Simulation summary

DFT (r2SCAN) gives MoWSi3C5 (space group Cm) a crystal density of 6.116 g cm⁻³, an average nearest-neighbor distance of 1.923 Å, a cell parameter a of 16.08 Å, a unit cell dimension b of 3.172 Å, a c lattice constant of 4.717 Å and a conventional unit cell angle β of 106.8 deg. DFT (r2SCAN) gives SiGe7 (space group Cm) a crystal density of 4.969 g cm⁻³, an average nearest-neighbor distance of 2.427 Å, a cell parameter a of 14.82 Å, a unit cell dimension b of 3.971 Å, a c lattice constant of 6.878 Å and a conventional unit cell angle β of 117.6 deg. DFT (r2SCAN) gives HfZrNb4Al8 (space group P4/mmm) a crystal density of 5.835 g cm⁻³, an average nearest-neighbor distance of 2.682 Å, a cell parameter a of 6.710 Å, a c lattice constant of 5.417 Å, an average distance from Zr to its 4 nearest neighbors of 2.897 Å and an average distance from Hf to its 4 nearest neighbors of 2.891 Å. DFT (r2SCAN) gives Hf7ZrC2N2 (space group C2) a crystal density of 12.00 g cm⁻³, an average nearest-neighbor distance of 2.236 Å, a cell parameter a of 6.363 Å, a unit cell dimension b of 9.515 Å, a c lattice constant of 6.364 Å and a conventional unit cell angle β of 90.47 deg. DFT (r2SCAN) predicts that CaTi2In3Ga (space group Fmm2) has a crystal density of 6.204 g cm⁻³, an average nearest-neighbor distance of 2.878 Å, a cell parameter a of 5.568 Å, a unit cell dimension b of 10.15 Å, a c lattice constant of 10.41 Å and an average distance from Ga to its 11 nearest neighbors of 3.041 Å. hybrid DFT (HSE06) gives Mg4Se3O (space group Pm-3m) a crystal density of 4.043 g cm⁻³, an average nearest-neighbor distance of 2.620 Å, a cell parameter a of 5.239 Å, an average distance from O to its 6 nearest neighbors of 2.620 Å and an average distance from Se to its 6 nearest neighbors of 2.620 Å. DFT-PBEsol predicts that TlLaCu2Cl6 (space group R-3) has a crystal density of 3.819 g cm⁻³, an average nearest-neighbor distance of 2.359 Å, a cell parameter a of 6.818 Å, a c lattice constant of 22.13 Å and an average distance from Cu to its 6 nearest neighbors of 3.075 Å. DFT (r2SCAN) gives Y5ScGa2O2 (space group Amm2) a crystal density of 5.372 g cm⁻³, an average nearest-neighbor distance of 2.493 Å, a cell parameter a of 9.198 Å, a unit cell dimension b of 3.615 Å, a c lattice constant of 12.29 Å and an average distance from Y to its 2 nearest neighbors of 2.444 Å. DFT (r2SCAN) predicts that BaLaSr2Zn (space group Cmcm) has a crystal density of 3.908 g cm⁻³, an average nearest-neighbor distance of 3.576 Å, a cell parameter a of 5.700 Å, a unit cell dimension b of 27.24 Å, a c lattice constant of 5.658 Å and an average distance from Ba to its 13 nearest neighbors of 3.889 Å. DFT-PBEsol gives TaAg3Pt5 (space group Imm2) a crystal density of 17.47 g cm⁻³, an average nearest-neighbor distance of 2.728 Å, a cell parameter a of 4.011 Å, a unit cell dimension b of 8.340 Å, a c lattice constant of 8.408 Å and an average distance from Pt to its 12 nearest neighbors of 2.811 Å. DFT (r2SCAN) gives MgCd3Ge2 (space group Pn-3m) a crystal density of 6.180 g cm⁻³, an average nearest-neighbor distance of 2.807 Å, a cell parameter a of 6.482 Å, an average distance from Mg to its 4 nearest neighbors of 2.807 Å and an average distance from Cd to its 4 nearest neighbors of 2.807 Å. DFT (r2SCAN) gives RhNiSi2Ge2 (space group Cm) a crystal density of 6.676 g cm⁻³, an average nearest-neighbor distance of 2.413 Å, an average distance from Si to its 4 nearest neighbors of 2.448 Å and an average distance from Ge to its 4 nearest neighbors of 2.449 Å.